Calculations on alpha-LiIO₃ (-2% (0001) biaxial strain) with GGA-PBE yield an ε(0) of 8. In the lab, unstrained LiIO3 (P63) shows a static permittivity of 6.6 (for longitudinal-wave transducer element).
With GGA-PBEsol, we obtain for rhombohedral ZnPbSSe (R3m, rhombohedral) a CBM effective mass of 0.45 m₀.
With GGA-PBE, we obtain for monoclinic Pt₃TiSi₃Ge (Pm, monoclinic) (uniaxial strain ε = +2% along [010]) a maximum distance from Pt to its first-shell neighbors of 2.919 Å and an average transverse strain of -0.641 %.
With GGA-PBEsol, we obtain for trigonal CsSbP₂O₈ (P-3, trigonal) (uniaxially strained by +1.6% along [0001], zero transverse strain) a calculated direct gap Eg,dir of 3.292 eV.
Calculations on orthorhombic ordered Ge₀.₂₅Si₀.₇₅O₂ (Immm, orthorhombic) (+4.5% shear, axes [010] and [001]) with r²SCAN yield a harmonic mean of the directional hole effective masses of 1.387 m₀.
With GGA-PBE, we obtain for In2Al2PSb3 (R3m) an average volume per atom of 31 Å^3/atom.
With GGA-PBEsol, we obtain for rhombohedral ordered HfGe₀.₅Sn₀.₅ (R3m, rhombohedral) a C13 of 90.76 GPa, a C33 of 183.0 GPa, a C44 of 76.94 GPa, an isotropic Poisson ratio (VRH) of 0.320, a longitudinal wave velocity of the polycrystalline aggregate of 3.801 km s⁻¹ and a S-wave velocity of the polycrystalline material of 1.957 km s⁻¹.
Calculations on monoclinic Sn₂OH₂ (C2/m, monoclinic) (-0.75% (010) biaxial strain) with HSE06@PBE (remark: doubtful: the step to a band edge, which was taken from another method's bands, may not hold here) yield a calculated direct gap Eg,dir of 0.789 eV.
Calculations on spinel Ti₂LiO₄ (+0.75% (001) biaxial strain) with GGA-PBEsol yield a mean density of states in a window of roughly ±0.4 eV centred on EF of 0.337 states/eV per atom, an E_strain of 0.630 meV per atom and an average in-plane stress (σxx + σyy)/2 (tensile > 0) of 1.525 GPa.
Calculations on rhombohedral GeSc₂Se₂Te₂ (R3m, rhombohedral) with LDA yield a formation enthalpy of -1.1 eV atom⁻¹.
With r2SCAN+D3(BJ), we obtain for Sn2S2SeTe (P3m1) (+0.75% biaxial strain in the (0001) plane) a calculated band gap of 0.0 eV.
With PBE+D3, we obtain for monoclinic Ga₄AsPSb₂ (Pm, monoclinic) (remark: doubtful: the cell isn't fully relaxed) an average volume per atom of 26 Å^3/atom.
With SCAN, we obtain for trigonal hafnium tin platinum telluride Hf₂Sn₂PtTe₁₀ (P3m1, trigonal) (remark: doubtful: it includes the strain energy of another functional's geometry) a formation enthalpy of -0.5 eV atom⁻¹.
Calculations on monoclinic zirconium titanium nitride ZrTi₅N₆ (C2/m, monoclinic) (uniaxial strain ε = +1% along [100]) with GGA-PBEsol yield a unit-cell edge length a of 5.289 Å, a b-axis length of 9.050 Å, a cell length c of 5.221 Å, a D_calc of 5.850 g/cc, an avg. NN distance rNN of 2.094 Å and a minimum distance from N to its nearest neighbors of 2.066 Å.
With GGA-PBEsol, we obtain for orthorhombic ruthenium cobalt silicide RuCo₂Si₆ (Immm, orthorhombic) (at 2.5 gigapascals) a unit-cell edge length a of 3.762 Å, a b-axis length of 5.575 Å, a cell length c of 11.22 Å, a D_calc of 5.470 g/cc, an avg. NN distance rNN of 2.309 Å and a minimum distance from Ru to its nearest neighbors of 2.418 Å.
Calculations on orthorhombic cesium lead bromide CsPbBr₃ (Amm2, orthorhombic) (uniaxial strain ε = +2.4% along [010]) with HSE06@PBE yield a calculated direct gap Eg,dir of 2.405 eV.
With PET-OMAD-S (machine-learned potential), we obtain for trigonal Ru-Mo compound Ru₂Mo (P-3m1, trigonal) a formation enthalpy of 0.3 eV atom⁻¹.
With GGA-PBEsol, we obtain for tetragonal strontium iron niobium oxide Sr₂FeNbO₆ (P4/mmm, tetragonal) an average volume per atom of 12 Å^3/atom.
With GGA-PBE, we obtain for ZrO2 (P42/nmc) a formation enthalpy of -3.4 eV atom⁻¹. When ZrO2 (α, monoclinic, P21/c) is measured, the formation enthalpy is -263.04 kcal/mol (single crystal, 298.15 K).
Calculations on W3Mo5N8 (P-6m2) (-2.25% biaxial strain in the (0001) plane) with r²SCAN yield a mean density of states in a window of roughly ±0.4 eV centred on EF of 0.359 states/eV per atom, an E_strain of 26.37 meV per atom and an average in-plane stress (σxx + σyy)/2 (tensile > 0) of -19.11 GPa.
With HSEsol, we obtain for CsLiCrO4 (F-43m) (-1.5% biaxial strain in the (111) plane) a calculated band gap of 4.1 eV.
With GGA-PBEsol, we obtain for cubic Sb₂Si₂O₇ (Fd-3m, cubic) a calculated band gap of 1.9 eV.
Calculations on monoclinic ordered ZnS₀.₇₅Se₀.₂₅ (Pm, monoclinic) (uniaxial strain ε = +1.5% along [001]) with PET-OMat-S (machine-learned potential) yield an E_strain of 1.187 meV per atom and a uniaxial stress (tension positive) of 1.232 GPa.
Calculations on YPdSn (F-43m) with MACE-MPA-0 (machine-learned potential) yield a longitudinal wave velocity of the polycrystalline aggregate of 3.591 km s⁻¹, a S-wave velocity of the polycrystalline material of 1.609 km s⁻¹ and an elastic Debye temperature θD of 184.7 K.
Calculations on monoclinic GeSe₂O₆ (P2₁/c, monoclinic) with GGA-PBEsol (remark: doubtful: it includes the strain energy of another functional's geometry) yield a formation enthalpy of -1.1 eV atom⁻¹.
With RPBE, we obtain for Ag2CdSiSe4 (C2) a calculated band gap of 0.8 eV.
With GGA-PBE, we obtain for cubic ordered Sc₀.₅In₀.₅N (Fd-3m, cubic) a longitudinal wave velocity of the polycrystalline aggregate of 7.009 km s⁻¹, a S-wave velocity of the polycrystalline material of 3.963 km s⁻¹ and an elastic Debye temperature θD of 569.2 K.
Calculations on MnZnCl2Br2 (C2/m) (on the lattice of MnNiCl2Br2) with rVV10 yield a calculated band gap of 1.3 eV.
Calculations on trigonal ordered AlSe₀.₇₅S₀.₂₅ (P3m1, trigonal) ((0001) biaxial strain, ε∥ = +1.6%, ε⊥ = 0) with PBE+D3(BJ) yield an E_strain of 4.370 meV per atom and an average in-plane stress (σxx + σyy)/2 (tensile > 0) of 1.853 GPa.
With GGA-PBE, we obtain for tetragonal Ir-Cu-Al compound IrCu₂Al₃ (P4/mmm, tetragonal) (remark: doubtful: it includes the strain energy of another functional's geometry) a formation enthalpy of -0.4 eV atom⁻¹.
Calculations on orthorhombic strontium aluminum titanium oxide SrAl₂TiO₆ (Imm2, orthorhombic) (-1% (010) biaxial strain) with MACE-MPA-0 (machine-learned potential) yield an average volume per atom of 10 Å^3/atom.
With GGA-PBE, we obtain for Ca2TiSiO6 (P4/mmm) (+1% uniaxial strain along [110]) a CBM effective mass of 0.55 m₀.